compound; symmetry; system; theory; remark; result
monoclinic HfO2; P21/c, no. 14; Nb dopant on a Hf site (Nb_Hf), charge 0, spin 1/2, about C1 symmetry, nucleus: O with 1 Nb at 2.04 Å and 2 Hf at 2.04 to 2.14 Å, 2.04 Å from the atom with the most spin; hybrid DFT (HSE06); -; "a_iso(¹⁷O) 2.46 MHz; ¹⁷O dipolar hyperfine coupling T (A∥ = a_iso + 2T) -4.00 MHz; nuclear quadrupole coupling constant of ¹⁷O -1.49 MHz; nuclear quadrupole coupling asymmetry η 0.89; local spin population from Voronoi analysis 0.033 electrons; p-orbital spin population in the atom's PAW sphere 0.006 electrons"
alpha-Al2O3; -; La–Zn defect pair (La_Al–Zn_Al), charge 0, spin 1/2, about C1 symmetry, nucleus: O with 2 Al at 1.87 to 1.91 Å, 1 Zn at 2.06 Å, 1 O at 2.14 Å and 1 La at 2.19 Å, 2.14 Å from the atom with the most spin; PBEsol on HSE06 geometries; -; "a_iso(¹⁷O) -55.3 MHz; ¹⁷O dipolar hyperfine coupling T (A∥ = a_iso + 2T) -52.2 MHz; nuclear quadrupole coupling constant of ¹⁷O -4.34 MHz; local spin population from Voronoi analysis 0.318 electrons"
HfZrO4; Pc, no. 7; Mn dopant on a Hf site (Mn_Hf), polar orthorhombic phase, Hf and Zr in alternate (001) planes, charge -1, spin 2, about C1 symmetry, nucleus: O with 2 Zr at 1.97 to 2.09 Å and 1 Mn at 2.12 Å, 2.12 Å from the atom with the most spin; r2SCAN on HSE06 geometries; in a test radical the isotropic part was over 25% off the all-electron value; "a_iso(¹⁷O) -15.2 MHz; ¹⁷O dipolar hyperfine coupling T (A∥ = a_iso + 2T) -2.74 MHz"
monoclinic ZrO2; P21/c, no. 14; Nb–O defect pair (Nb_Zr–O_i), charge 0, spin 1/2, about C1 symmetry, nucleus: O with 2 O at 2.03 to 2.31 Å and 3 Zr at 2.12 to 2.36 Å, part of the defect and with the most spin; r2SCAN on HSE06 geometries; "this charge is never the stable one; in a test radical the isotropic part was over 25% off the all-electron value"; "a_iso(¹⁷O) -88.7 MHz; ¹⁷O dipolar hyperfine coupling T (A∥ = a_iso + 2T) -91.3 MHz"